DFT results

r2SCAN gives Ti3Mn3SiAs2 (P-62m) an elastic tensor component C11 of 221 GPa, an elastic tensor component C12 of 65.7 GPa, an elastic tensor component C13 of 86.4 GPa, an elastic tensor component C33 of 196 GPa and an elastic tensor component C44 of 96.1 GPa. r2SCAN predicts that TiPd4 (I4/m) has a CIE L* of 86, an a* of -5, a yellowness (b*) of -4 and a CIELAB chroma C* of 7. r²SCAN+U predicts that AgV2(P2O7)2 (P-1) has an effective density of states for holes at T = 300 K of 2.5e+20 per cm³, a VB1–VB2 splitting in the spin channel of the VBM of 0.24 eV and a ΔE to VB top of opposite spin of 0.80 eV. r2SCAN predicts that Mn2TaGa (Fm-3m) has a reflectance at 450 nm of 50 %, a reflectance at 550 nm of 46 %, a reflectance at 633 nm of 50 % and a reflectance at 650 nm of 51 %. r2SCAN predicts that Sr2CuSi3 (Fmmm) has an average QTAIM atomic volume of Sr of 19.4 Å3, an average QTAIM atomic volume of Cu of 20.3 Å3 and an average QTAIM atomic volume of Si of 25.5 Å3. r²SCAN+rVV10 predicts that CH8GaN (C2/c) has a Ga quadrupolar coupling constant C_Q (absolute value) of 63.1 MHz, a highest Ga NQR frequency of 31.6 MHz, a V_zz at the C nucleus of 3.30 ×10²¹ V/m² and an electric field gradient asymmetry η at the carbon nucleus of 0.01. r²SCAN+rVV10 gives Rb3Nd2SmTe6 (C2/m) an electron DOS mass m_de of 1.3 mₑ, an effective density of states at the conduction band edge at 300 K of 3.8e+19 per cm³, a gap to the next-higher conduction band of 0.21 eV, a hole effective mass of 0.54 mₑ, a m_dh* of 1.1 mₑ and an effective density of states for holes at T = 300 K of 2.8e+19 per cm³. r2SCAN gives NaAcMo2O8 (I-4) an electron band mass of 2.50 mₑ. r2SCAN gives beta-LaSc3(BO3)4 (R32) a formation energy per atom of -3.19 eV atom⁻¹. r2SCAN predicts that RhCuIn2 (P4/mmm) has a shortest Cu–In distance of 2.78 Å and a shortest Rh–In distance of 2.78 Å. r2SCAN predicts that Y2MgAg (P4/mmm) has a shear modulus G of 25.4 GPa, a Young's modulus of 65.8 GPa, a negative ratio of transverse to axial strain of 0.29, a calculated density of 5.02 g/cm3, a bulk modulus B of 51.8 GPa and a universal anisotropy of 0.97. r²SCAN+rVV10 predicts that Rb2CaPaSe4 (P2/m) has a shortest Pa–Se distance of 2.84 Å, a shortest Ca–Se distance of 2.98 Å and a shortest Rb–Se distance of 3.37 Å.